DFT results

- Mg2CdZnO4 in Cm, monoclinic, neutral Cd-on-Zn antisite (Cd_Zn), 32-atom supercell: hybrid DFT (HSE06) calculated max. energy gap near EF 2.635 eV, calculated energy gap between occupied and unoccupied states 2.635 eV
- α-Cs2CdI4 in P21/m, monoclinic, Cd-site Ca (Ca_Cd), substituted fraction x = 1/4: sX-LDA calculated max. energy gap near EF 3.544 eV, calculated energy gap between occupied and unoccupied states 3.544 eV